Simulation summary

- Ti2Pd3Ag (space group P4mm, tetragonal): PBEsol (remark: without LO-TO splitting) top zone-centre optical mode 259 cm-1
- Mg2GeO4 (space group Imma, orthorhombic), with the lattice vectors of Mg2ZrO4: HISS+SOC calculated band gap 4.87 eV; vs lab value: Mg2GeO4 (spinel, Fd-3m): optical gap 5.1 eV (film, spectroscopic ellipsometry)
- RbZnBiF6 (space group P312, trigonal): PET-MAD-S 1.6 (machine-learned potential) K_0 30 GPa
- KAlSeTe (space group I212121), +1.2% uniaxial strain along [010]: mBEEF cell volume per atom 33.4 Å³/atom
- Li2MoOF5 (space group Cm, monoclinic): vdW-DF2 net magnetic moment μ 0.11 μB/atom
- Cu6SnSb (space group Fm-3m, cubic): HSE06 (remark: doubtful: it includes the strain energy of another functional's geometry) ΔE_f 0.02 eV/atom
- AgAuCuSbTe4 (space group P222, orthorhombic): PBEsol ΔE_f 0.03 eV/atom
- Zn2Cd4SeTe5 (space group P3m1, trigonal), -3% (0001) biaxial strain: r2SCAN (remark: without LO-TO splitting) top zone-centre optical mode 221 cm-1